Computed values

Zn₁₄InGa₃O₂₀ (Cmc2₁) / r2SCAN meta-GGA / E_form -1.72 eV/atom
YPd₅Hg₂ (I4/mmm) / DFT-LDA / E_form -0.54 eV/atom
CsTbS2 (P63/mmc), (0001) surface / r2SCAN+rVV10 (remark: 4f levels left out) / ionization potential (IP) 1.97 eV
Zr4C2O (C2/m) / r2SCAN meta-GGA / bulk modulus K 175 GPa
B2 HfIr(111) surface / DFT (PBEsol) / work function Φ 3.55 eV
Cd₃Sn(100) surface (Pmmn) / r2SCAN meta-GGA / γ_surf 0.39 J m⁻²
CaBi₂O₆ (P4₂/mnm) / r2SCAN meta-GGA / mass density 7.24 g cm⁻³ / decomposition energy (negative if stable) 55 meV per atom / cohesive energy of the solid 4.08 eV/atom
SrZn12 (Fm-3c), (310) surface / r2SCAN meta-GGA / work function Φ 3.77 eV
YPt₇O₁₅F(12-32) surface (R3) / r2SCAN meta-GGA / γ_surf 1.44 J m⁻²
CoFe₅N₆ (C2) / r2SCAN meta-GGA / E_form -0.08 eV/atom
Sr₄PdSe₃ (Cmcm) / HSE06 hybrid DFT / computed band gap Eg 0.00 eV
Ce₂Y₂UO₁₀(01-15) surface (R-3m) / r2SCAN meta-GGA / γ_surf 0.87 J m⁻²